Computed values

formula & space group & theory & result \\
\hline
ordered Ta$_{0.2}$Nb$_{0.8}$Ir & #123 & r²SCAN & mean Bader charge (Ta) 1.33 e; mean Bader charge (Nb) 1.22 e; mean Bader charge (Ir) -1.24 e \\
K$_3$Ag$_2$PdCl$_9$ & #164 & r²SCAN+rVV10 & interband ε2 (0.5 eV) 18; interband ε2 (0.75 eV) 25; interband ε2 (1 eV) 19; interband ε2 (1.25 eV) 8.0; interband ε2 (1.5 eV) 5.9; interband ε2 (2 eV) 3.0 \\
Sr(AsF$_6$)F & #2 & r²SCAN & field gradient Vzz (Sr) 7.61 ×10²¹ V/m²; field gradient's asymmetry (Sr) 0.43; quadrupole coupling size (Sr) 56.2 MHz; highest NQR line (Sr) 9.22 MHz; field gradient Vzz (As) -3.64 ×10²¹ V/m²; field gradient's asymmetry (As) 0.06 \\
CaWO$_4$ (calcium tungsten oxide) & #13 & r²SCAN shifted to the HSE06 gap & onset of direct absorption at 1 per μm 5.14 eV; calculated onset above band gap 0.16 eV; onset of direct absorption at 10 per μm 5.33 eV; direct absorption at 589 nm 0.00 per μm; efficiency of an ideal solar cell 0.5 μm thick by direct absorption 0.0 % \\
Ag$_3$AsO$_4$ (silver orthoarsenate) & #15 & r²SCAN & mean Bader charge (Ag) 0.64 e; mean Bader charge (As) 2.76 e; mean Bader charge (O) -1.17 e \\
Mg$_6$PtAu$_2$ & #189 & r²SCAN & states at the Fermi level per eV per atom of its element (Pt 5d) 0.12; states at the Fermi level per eV per atom of its element (Au 5d) 0.035 \\
NdN & Fm-3m & r²SCAN shifted to the HSE06 gap & direct absorption at 589 nm 24 per μm; efficiency of an ideal solar cell 0.5 μm thick by direct absorption 17.2 % \\
C6H8BrN & Pnma & r²SCAN+rVV10 & mean Bader basin volume (C) 10.2 Å³; mean Bader basin volume (H) 5.8 Å³; mean Bader basin volume (N) 12.9 Å³; mean Bader basin volume (Br) 43.5 Å³ \\
BiMnSn2Se5 & Cmc21 & r²SCAN+rVV10 & plasma frequency 1.40 eV; rms Fermi velocity 2.47 ×10⁵ m/s; resistivity times mean free path 65.9 ×10⁻¹⁶ Ω m²; lowest plasma frequency 1.02 eV; highest plasma frequency 1.87 eV; resistivity times mean free path along best axis 39.8 ×10⁻¹⁶ Ω m² \\
ScRhIn2 & Cmcm & r²SCAN & unscreened plasma energy of free electrons 4.32 eV; least unscreened plasma energy over polarisations 4.04 eV; lowest plasmon 12.40 eV; sunlight absorbed by an opaque piece 44 %; daylight through a 10 nm film 19 %; width of hyperbolic range 0.00 eV \\
C$_{18}$H$_{18}$N$_4$O$_6$ & #1 & r²SCAN+rVV10 shifted to the HSE06 gap & refractive index at 589 nm (at 44° from a) 1.66; refractive index at 589 nm (at 29° from b) 1.87; refractive index at 589 nm (at 29° from c) 2.08 \\
KAuF$_6$ (potassium hexafluoroaurate) & #166 & r²SCAN shifted to the HSE06 gap & refractive index at long wavelengths 1.68; electronic permittivity 2.84; refractive index at 589 nm 1.72; birefringence at long wavelengths 0.049; birefringence at 589 nm 0.053; Abbe number 28 \\
BaAg$_2$AlTe$_4$ & #121 & r²SCAN+rVV10 & interband ε2 (3 eV) 6.1; interband ε2 (5 eV) 9.6 \\
YPtIn$_5$ & #123 & r²SCAN & reflectance (450 nm) 58 %; reflectance (550 nm) 63 %; reflectance (633 nm) 61 %; reflectance (650 nm) 60 % \\
CaY$_5$Mg$_4$ & #123 & r²SCAN & shear modulus 24.1 GPa; Young's modulus 59.8 GPa; Poisson ratio 0.24; density 3.25 g/cm³; hydrostatic bulk modulus 38.5 GPa; universal anisotropy index 1.9 \\
C$_9$H$_{13}$NOS$_2$ & #11 & r²SCAN+rVV10 & shear modulus 5.5 GPa; Young's modulus 14.2 GPa; Poisson ratio 0.30; density 1.48 g/cm³; hydrostatic bulk modulus 11.5 GPa; universal anisotropy index 0.82 \\
CaHfRh$_2$ & #123 & r²SCAN & elastic constant (C11) 208 GPa; elastic constant (C12) 70.2 GPa; elastic constant (C13) 81.8 GPa; elastic constant (C33) 146 GPa; elastic constant (C44) 44.4 GPa; elastic constant (C66) 48.9 GPa \\
TiCoRh$_4$Zn$_2$ & #123 & r²SCAN & plasma frequency 2.02 eV; rms Fermi velocity 1.76 ×10⁵ m/s; resistivity times mean free path 26.2 ×10⁻¹⁶ Ω m²; lowest plasma frequency 1.61 eV; highest plasma frequency 2.20 eV; resistivity times mean free path along best axis 22.3 ×10⁻¹⁶ Ω m² \\
Ba$_4$Ga$_6$O$_{12}$S & #217 & r²SCAN & shear modulus 26.2 GPa; Young's modulus 70.6 GPa; Poisson ratio 0.35; density 4.30 g/cm³; hydrostatic bulk modulus 78.0 GPa; universal anisotropy index 0.42 \\
La$_2$NiAl$_7$ & #109 & r²SCAN & electrons per atom (filled shells, Al 3p) 2.1; band centre from the Fermi level (filled shells, Al 3p) -3.14 eV \\
Ba2Ga7Ge & P-4m2 & r²SCAN & nearest neighbours (Ga–Ga) 2.60 Å; nearest neighbours (Ga–Ge) 2.67 Å; nearest neighbours (Ba–Ga) 3.51 Å \\
Sr$_2$RuPt$_3$Ge$_4$ & #115 & r²SCAN & absorption of a small sphere in water (400 to 700 nm) 23 μm²/μm³; absorption of a small sphere in water (700 to 1350 nm) 5.0 μm²/μm³ \\
MgMnTi$_2$O$_6$ & #146 & r²SCAN+U & bulk over shear modulus 2.13; longitudinal sound speed 8.21 km/s; transverse sound speed 4.41 km/s; mean sound speed 4.93 km/s; Debye temperature 668 K; minimum lattice thermal conductivity 2.0 W/(m K) \\
RbPdPu2S4 & Cmcm & HSE06 & calculated band gap 0.00 eV \\
Hg$_3$PuTe$_2$F$_6$ & #12 & r²SCAN+rVV10 & calculated band gap 1.38 eV \\
ordered Hf$_{0.5}$Zr$_{0.5}$N & #194 & r²SCAN & elastic constant (C11) 529 GPa; elastic constant (C12) 132 GPa; elastic constant (C13) 138 GPa; elastic constant (C33) 493 GPa; elastic constant (C44) 183 GPa \\
La$_2$MgCu$_2$ & #127 & r²SCAN & electrons per atom (filled shells, La 5d) 2.6; band centre from the Fermi level (filled shells, La 5d) -1.77 eV; electrons per atom (filled shells, La 4f) 0.2; band centre from the Fermi level (filled shells, La 4f) -1.43 eV; electrons per atom (filled shells, Cu 3d) 9.7; band centre from the Fermi level (filled shells, Cu 3d) -3.30 eV \\
BiSnF$_5$ & #15 & r²SCAN shifted to the HSE06 gap+SOC & refractive index at long wavelengths 1.76; electronic permittivity 3.10; refractive index at 589 nm 1.83; birefringence at long wavelengths 0.068; birefringence at 589 nm 0.079; Abbe number 14 \\
Ni$_2$Mn$_3$Cr(PO$_4$)$_6$ & #1 & r²SCAN+U & field gradient Vzz (Cr) 1.13 ×10²¹ V/m²; field gradient's asymmetry (Cr) 0.85; quadrupole coupling size (Cr) 4.10 MHz; highest NQR line (Cr) 2.28 MHz \\
K2BaPu3O12 & P-1 & r²SCAN+U & quadrupole coupling size (Ba) 44.5 MHz; highest NQR line (Ba) 23.2 MHz \\
FeIr5 & P2/m & r²SCAN & elastic constant (C46) 43.4 GPa \\
ordered Ba$_{0.8}$Sr$_{0.2}$Ag & #123 & r²SCAN & mean interband ε2 from 800 to 2500 nm 5.2 \\